First-principles data

Task: estimate the r²SCAN+rVV10 result for Ca2(O2)F2 in C2/m.
Answer: density 3.18 g/cm³, energy above competing phases 112 meV/atom and cohesive energy 5.13 eV/atom

Q: What does r2SCAN give for WMnB2 in Amm2, #38?
A: The density is 11.30 g/cm³, the energy above competing phases is -11 meV/atom, the cohesive energy is 6.33 eV/atom and the states at Fermi level is 0.20 per eV per atom.

Q: What does r2SCAN give for CaY4ReIr2AlH24 in R3m, #160?
A: The density is 5.06 g/cm³, the energy above competing phases is 36 meV/atom and the cohesive energy is 3.55 eV/atom.

Task: estimate the r2SCAN result for La4C3 in I-43d, #220.
Answer: density 6.38 g/cm³, energy above competing phases 163 meV/atom and cohesive energy 5.61 eV/atom

Q: What does r2SCAN give for Cs2NdReN4 in Pmn21, #31?
A: The density is 6.05 g/cm³ and the energy above competing phases is -19 meV/atom.

Q: What does r2SCAN give for NaCl-type mercury(II) selenide?
A: The density is 9.84 g/cm³, the cohesive energy is 1.61 eV/atom and the states at Fermi level is 0.589 per eV per atom.
When HgSe (F-43m) is measured, the cohesive energy is 344 kJ/mol (heats of formation). When HgSe (sphalerite, F-43m) is measured, the density is 8.25 g/cm³.

Q: What does r2SCAN give for ordered PtSe0.25S0.75 in P-42m, #111?
A: The density is 10.22 g/cm³, the energy above competing phases is 22 meV/atom and the cohesive energy is 4.75 eV/atom.

Q: What does r²SCAN+rVV10 give for Li2ZnI4 in Fd-3m?
A: The density is 4.59 g/cm³, the energy above competing phases is 19 meV/atom and the cohesive energy is 2.58 eV/atom.

Q: What does r2SCAN give for RaTaO3 in Pm-3m, #221?
A: The density is 10.68 g/cm³, the energy above competing phases is 59 meV/atom, the cohesive energy is 6.62 eV/atom and the states at Fermi level is 0.24 per eV per atom.

Task: estimate the r2SCAN result for SrSb3 in C2/m, #12.
Answer: density 5.70 g/cm³, energy above competing phases 0 meV/atom and states at Fermi level 0.14 per eV per atom

Q: What does r2SCAN give for VZn2 in P63/mmc, #194?
A: The density is 7.15 g/cm³, the energy above competing phases is 30 meV/atom, the cohesive energy is 2.61 eV/atom and the states at Fermi level is 0.72 per eV per atom.

Q: What does r2SCAN give for YBi2AlO6 in R3, #146?
A: The density is 7.74 g/cm³, the energy above competing phases is 121 meV/atom and the cohesive energy is 5.28 eV/atom.

Task: estimate the r²SCAN+rVV10 result for Ge3TeSe2 in P3m1, #156.
Answer: density 5.75 g/cm³, energy above competing phases 55 meV/atom and cohesive energy 3.48 eV/atom

Task: estimate the r²SCAN+rVV10 result for Ga2Se5 in C2, #5.
Answer: density 5.03 g/cm³ and cohesive energy 3.26 eV/atom

Q: What does r2SCAN give for ZrTeO4 in C2/c, #15?
A: The density is 6.44 g/cm³, the energy above competing phases is 190 meV/atom and the cohesive energy is 5.44 eV/atom.

Task: estimate the r2SCAN result for CeTiN2 in R-3m.
Answer: density 7.39 g/cm³, energy above competing phases 106 meV/atom, cohesive energy 6.27 eV/atom and states at Fermi level 0.48 per eV per atom